Calculated properties

w-AlN, Al self-interstitial, charge 0, spin 1/2, about Cs symmetry, nucleus: Al with 3 N at 1.89 to 1.94 Å and 1 Al at 2.30 Å, with the most spin by hybrid DFT (HSE06) (remark: the isotropic part lacks core polarization) => a_iso(²⁷Al) 155 MHz, axial hyperfine coupling constant b of ²⁷Al with A∥ = a + 2b 14.7 MHz
alpha-Al2O3 (R-3c), C incorporated on the Al sublattice, charge 0, spin 1/2, about C3 symmetry, nucleus: Al with 6 O at 1.76 to 2.19 Å, 2.95 Å from the atom with the most spin, mean of 3 alike by DD-PBE0 on HSE06 geometries (remark: the isotropic part lacks core polarization) => a_iso(²⁷Al) 7.85 MHz, axial hyperfine coupling constant b of ²⁷Al with A∥ = a + 2b 1.19 MHz